First-principles data

Task: estimate the r²SCAN result for chromium iron boride (Cr3FeB2) in F222.
Answer: density 7.02 g/cm³, energy above competing phases 88 meV/atom, cohesive energy 4.78 eV/atom and states at Fermi level 0.67 per eV per atom

Task: estimate the r²SCAN result for titanium vanadium cobalt boride (Ti3VCo2B4) in Cmmm.
Answer: density 5.79 g/cm³, energy above competing phases 31 meV/atom, cohesive energy 6.07 eV/atom and states at Fermi level 0.40 per eV per atom

Task: estimate the r2SCAN+U result for lanthanum cobalt titanium oxide (La4Co3TiO12) in P-1.
Answer: density 6.75 g/cm³ and energy above competing phases -3 meV/atom

Task: estimate the r²SCAN result for SiO2 in I4/mcm.
Answer: density 2.58 g/cm³, energy above competing phases 445 meV/atom and cohesive energy 6.03 eV/atom
In experiments on SiO2 (phase not stated), the cohesive energy is 1864.9 kJ/mol, or 6.4428 eV per atom (standard enthalpy of atomization). In experiments on SiO2 (α-tridymite), the density is 2.27 g/cm³ (298 K).

Task: estimate the r2SCAN+rVV10 result for Ba2MnO4H in P2_1.
Answer: density 5.87 g/cm³, cohesive energy 5.17 eV/atom and states at Fermi level 0.13 per eV per atom

Task: estimate the r²SCAN result for potassium indium tungsten oxide (KInW2O8) in R-3.
Answer: density 5.56 g/cm³ and cohesive energy 5.71 eV/atom

Task: estimate the r²SCAN result for Cr2Mo6CN in Fm-3m.
Answer: density 8.47 g/cm³, energy above competing phases 336 meV/atom, cohesive energy 5.19 eV/atom and states at Fermi level 0.55 per eV per atom

Q: What does GGA-PBE give for Mg3Au2In3 intermetallic in P4/mmm?
A: The density is 7.69 g/cm³, the energy above competing phases is 13 meV/atom, the cohesive energy is 2.52 eV/atom and the states at Fermi level is 0.36 per eV per atom.

Q: What does r2SCAN+U give for iron rhenium oxide (FeRe2O8) in Pmn2_1?
A: The density is 4.70 g/cm³ and the energy above competing phases is 6 meV/atom.

Task: estimate the r2SCAN+U result for ε-TiO.
Answer: density 5.06 g/cm³, energy above competing phases 13 meV/atom and states at Fermi level 0.10 per eV per atom
As measured, TiO (rock salt, Fm-3m) has a density of 4888 kg/m³, or 4.888 g/cm³.

Task: estimate the r2SCAN+rVV10 result for NaH2P3O6F6 in C2/c.
Answer: density 2.08 g/cm³ and cohesive energy 4.54 eV/atom

Q: What does r2SCAN+U give for BiFe3O12Te3 in R3c?
A: The density is 5.14 g/cm³ and the energy above competing phases is 39 meV/atom.

Task: estimate the GGA-PBE result for ThPb intermetallic in P2_13.
Answer: density 11.55 g/cm³, energy above competing phases 176 meV/atom, cohesive energy 4.78 eV/atom and states at Fermi level 1.07 per eV per atom
In experiments on ThPb (tetragonal, related to α-ThSi2, I41/amd), the density is 12.51 g/cm³ (X-ray density, X-ray powder diffraction).

Task: estimate the r²SCAN result for beta-Mg2P2O7 in C2/m.
Answer: density 3.15 g/cm³, energy above competing phases -20 meV/atom and cohesive energy 5.50 eV/atom
As measured, Mg2P2O7 (monoclinic, P21/c) has a density of 3.058 g/cm³.

Task: estimate the r2SCAN+rVV10 result for Bi3O2S3 in I4/mmm.
Answer: density 7.63 g/cm³, energy above competing phases 31 meV/atom and cohesive energy 3.66 eV/atom

Q: What does r2SCAN+rVV10 give for manganese platinum nitride (Mn3PtN) in P4/nmm?
A: The density is 9.80 g/cm³, the energy above competing phases is 112 meV/atom, the cohesive energy is 4.83 eV/atom and the states at Fermi level is 0.33 per eV per atom.

Q: What does r2SCAN+U+rVV10 give for Mn2O5P in C2/c?
A: The density is 4.01 g/cm³ and the energy above competing phases is 26 meV/atom.

Task: estimate the r2SCAN+rVV10 result for GaVO3 in R-3.
Answer: density 5.71 g/cm³, energy above competing phases 30 meV/atom and cohesive energy 5.70 eV/atom

Task: estimate the r²SCAN result for BaAs2 in Pc.
Answer: density 5.27 g/cm³, energy above competing phases -1 meV/atom and cohesive energy 3.57 eV/atom

Q: What does r²SCAN give for thallium manganese sulfide (TlMnS2) in C2/m?
A: The density is 5.22 g/cm³ and the cohesive energy is 3.48 eV/atom.

Q: What does r2SCAN+U give for RbFe4Pa3O12 in Amm2?
A: The density is 6.75 g/cm³ and the energy above competing phases is 42 meV/atom.

Q: What does r²SCAN give for rubidium potassium tin oxide (RbK3SnO3) in P1?
A: The density is 2.95 g/cm³, the energy above competing phases is 59 meV/atom and the cohesive energy is 3.29 eV/atom.

Task: estimate the r2SCAN+U+rVV10 result for Mn4NBr5 in I4_1/a.
Answer: density 4.09 g/cm³ and energy above competing phases 97 meV/atom

Q: What does r²SCAN give for cubic ZnKF3?
A: The density is 4.05 g/cm³, the energy above competing phases is -23 meV/atom and the cohesive energy is 3.83 eV/atom.
In experiments on ZnKF3 (Pm-3m), the density is 4.024 g/cm³ (cubic perovskite, 295 K, X-ray density).